Formula  Space group  Method  Resistivity × MFP, worst axis [×10⁻¹⁶ Ω m²]
B2 Pr1 Ru2  Fddd  r²SCAN  31.3
Pd4 Pt1 Sc5  P4/mmm  r²SCAN  10.4
Cu1 In1 Sm1  P-62m  r²SCAN  35.2
Ga1 Ge1 Yb1  P63/mmc  r²SCAN  33.8
Cu3 Ga4 Se8  P-4  r²SCAN  48.3
La2MnNi3Sb4  P-4m2  r²SCAN  56.1
Nb1 Rh1 Zn1  P-62m  r²SCAN  17.3
Cr6 Si6 Y1  Amm2  r²SCAN  56.7